First-principles data

r2SCAN gives monoclinic Sr<sub>3</sub>Ir<sub>4</sub>Zn<sub>2</sub> [C2/m, #12] a states at the Fermi level per eV per atom of its element (Sr 4d) of 0.24, a states at the Fermi level per eV per atom of its element (Ir 5d) of 1.03 and a states at the Fermi level per eV per atom of its element (Zn 3d) of 0.017.
r2SCAN gives ZrTiZnIn [P4mm] a permittivity at 633 nm (ε1) of 0.62 and a permittivity at 633 nm (ε2) of 17.
r2SCAN gives Tb2AuAl6Si4 [R-3m] a nearest neighbours (Al–Si) of 2.50 Å, a nearest neighbours (Au–Al) of 2.55 Å and a nearest neighbours (Tb–Si) of 2.97 Å.
r2SCAN+rVV10 gives C20H10ClN5OS [P-1] a nearest neighbours (H–N) of 1.02 Å, a nearest neighbours (C–H) of 1.08 Å, a nearest neighbours (C–N) of 1.16 Å, a nearest neighbours (C–O) of 1.22 Å, a nearest neighbours (C–C) of 1.38 Å and a nearest neighbours (C–S) of 1.73 Å.
r2SCAN predicts that tetragonal LaSc<sub>2</sub>Pd<sub>9</sub> [P4/mmm, #123] has a plasma frequency of 3.87 eV, a rms Fermi velocity of 4.90 ×10⁵ m/s, a resistivity times mean free path of 18.4 ×10⁻¹⁶ Ω m², a lowest plasma frequency of 3.29 eV, a highest plasma frequency of 4.13 eV and a resistivity times mean free path along best axis of 16.8 ×10⁻¹⁶ Ω m².
r2SCAN predicts that orthorhombic La<sub>2</sub>Rh<sub>5</sub>B<sub>4</sub> [Fmmm, #69] has a states at the Fermi level of 0.34 per eV per atom.
r2SCAN gives MgRh2Zn8 [C2/m] a reflectance (450 nm) of 53 %, a reflectance (550 nm) of 55 %, a reflectance (633 nm) of 61 % and a reflectance (650 nm) of 62 %.
r2SCAN+rVV10 predicts that tin-119 Mössbauer spectra of orthorhombic Ba<sub>2</sub>Sn<sub>3</sub>Sb<sub>6</sub> [Pnma, #62] has a mean isomer shift against CaSnO3 or SnO2 of 2.47 mm/s.
r2SCAN gives Mg2Pt3Sn2 [R3m] a volume of 18.5 Å³/atom.
r2SCAN predicts that hexagonal Zr<sub>3</sub>Ti<sub>2</sub>In<sub>3</sub> [P6<sub>3</sub>/mcm, #193] has a shear modulus of 56.6 GPa, a Young's modulus of 144 GPa, a Poisson ratio of 0.27, a density of 6.94 g/cm³, a hydrostatic bulk modulus of 104 GPa and a universal anisotropy index of 0.21.
r2SCAN predicts that monoclinic Nb<sub>3</sub>Ni<sub>5</sub>Sb<sub>5</sub> [C2, #5] has an electron effective mass of 1.00 m_e.
r2SCAN predicts that monoclinic Sr<sub>2</sub>Al<sub>2</sub>Ge<sub>3</sub> [C2/m, #12] has a shear modulus of 32.6 GPa, a Young's modulus of 80.7 GPa, a Poisson ratio of 0.24, a density of 4.23 g/cm³, a hydrostatic bulk modulus of 51.3 GPa and a universal anisotropy index of 0.33.
r2SCAN+rVV10 predicts that monoclinic K<sub>2</sub>ReBr<sub>2</sub>Cl<sub>4</sub> [C2/m, #12] has a nearest neighbours (Re–Cl) of 2.36 Å, a nearest neighbours (Re–Br) of 2.52 Å and a nearest neighbours (K–Cl) of 3.29 Å.
r2SCAN predicts that orthorhombic La<sub>3</sub>NiRu [Pmmn, #59] has a states at the Fermi level per eV per atom of its element (La 5d) of 0.82, a states at the Fermi level per eV per atom of its element (La 4f) of 0.078, a states at the Fermi level per eV per atom of its element (Ni 3d) of 0.30 and a states at the Fermi level per eV per atom of its element (Ru 4d) of 0.53.
r2SCAN predicts that monoclinic Bi<sub>2</sub>Ti<sub>2</sub>O<sub>7</sub> [C2/m, #12] has an electron mass (along b) of 0.69 m_e, an electron mass (at 17° from the normal to the bc plane) of 1.5 m_e and an electron mass (at 17° from c) of 2.2 m_e.
r2SCAN predicts that monoclinic Ca<sub>2</sub>Rh<sub>2</sub>Ge [C2/c, #15] has a bulk modulus of 81 GPa.
r2SCAN gives monoclinic Ni<sub>5</sub>Rh<sub>2</sub>Pt<sub>2</sub> [C2/m, #12] a sizes of spin moments (with spin-orbit coupling, Ni) of 0.96 μB, a sizes of spin moments (with spin-orbit coupling, Rh) of 0.88 μB, a sizes of spin moments (with spin-orbit coupling, Pt) of 0.38 μB and a net spin moment (with spin-orbit coupling) of 6.92 μB per formula unit.
r2SCAN predicts that orthorhombic La<sub>2</sub>AuIn<sub>3</sub> [Pmm2, #25] has a formation energy of -0.74 eV/atom.
r2SCAN gives tetragonal Y<sub>5</sub>Mg<sub>4</sub>Ru<sub>4</sub> [I4/m, #87] a width of hyperbolic range of 0.00 eV and a mean interband ε2 from 800 to 2500 nm of 42.
r2SCAN gives monoclinic K<sub>5</sub>H<sub>3</sub>F<sub>2</sub> [C2/m, #12] a mean Bader basin volume (K) of 22.1 Å³, a mean Bader basin volume (H) of 19.5 Å³ and a mean Bader basin volume (F) of 19.1 Å³.
HSE06 predicts that C6H15ClN2O [P21] has a calculated band gap of 6.02 eV.
r2SCAN predicts that monoclinic HfZrCoAs [P2<sub>1</sub>/m, #11] has a log moment slope with log volume of 5.03 and a hydrostatic bulk modulus of 142 GPa.
r2SCAN predicts that monoclinic Pd<sub>5</sub>Pt<sub>2</sub>Cu<sub>4</sub> [C2/m, #12] has a permittivity at 633 nm (ε1) of -13 and a permittivity at 633 nm (ε2) of 20.
r2SCAN+U+rVV10 gives rhombohedral Cd<sub>2</sub>VCl<sub>6</sub> [R-3, #148] a hole mass (in the ab plane) of 13 m_e and a hole mass (along c) of 9.0 m_e.
r2SCAN+rVV10 gives triclinic (C<sub>4</sub>H<sub>6</sub>O<sub>2</sub>N<sub>2</sub>)(C<sub>4</sub>H<sub>4</sub>O<sub>4</sub>) [P-1, #2] a distance to the next valence band of 0.01 eV.
r2SCAN+rVV10 predicts that triclinic C<sub>21</sub>H<sub>28</sub>Cl<sub>6</sub>O<sub>3</sub> [P1, #1] has an electrons per atom (filled shells, Cl 3p) of 5.1 and a band centre from the valence band top (filled shells, Cl 3p) of -4.01 eV.
r2SCAN shifted to the HSE06 gap gives SrPd2S4 [P21/m] a calculated onset above band gap of 0.33 eV, an onset of direct absorption at 10 per μm of 2.30 eV, a direct absorption at 589 nm of 1.6 per μm and an efficiency of an ideal solar cell 0.5 μm thick by direct absorption of 17.8 %.
r2SCAN predicts that rhombohedral Hf<sub>6</sub>NS [R-3, #148] has a quadrupole coupling size (N) of 0.110 MHz, a highest NQR line (N) of 0.082 MHz, a field gradient Vzz (S) of -0.66 ×10²¹ V/m², a field gradient's asymmetry (S) of 0.00, a quadrupole coupling size (S) of 1.10 MHz and a highest NQR line (S) of 0.552 MHz.
r2SCAN gives orthorhombic BiMgGaS<sub>4</sub> [Imma, #74] a distance to the next valence band of 0.22 eV.
r2SCAN+U+rVV10 gives Rb2NaMnBr6 [Fm-3m] an interband ε2 (0.5 eV) of 6.2, an interband ε2 (0.75 eV) of 2.8, an interband ε2 (1 eV) of 5.3, an interband ε2 (1.25 eV) of 0.73, an interband ε2 (1.5 eV) of 0.25 and an interband ε2 (2 eV) of 0.12.
r2SCAN+U predicts that KFeAlF6 [C2/c] has an electrons per atom (filled shells, F 2p) of 5.7 and a band centre from the valence band top (filled shells, F 2p) of -5.19 eV.
r2SCAN predicts that tetragonal HfFe<sub>4</sub>B<sub>4</sub> [P4<sub>2</sub>/nmc, #137] has an electrons per atom (filled shells, Hf 5d) of 2.8, a band centre from the Fermi level (filled shells, Hf 5d) of -3.23 eV, an electrons per atom (filled shells, Fe 3d) of 6.9, a band centre from the Fermi level (filled shells, Fe 3d) of -2.16 eV, an electrons per atom (filled shells, B 2p) of 2.6 and a band centre from the Fermi level (filled shells, B 2p) of -4.54 eV.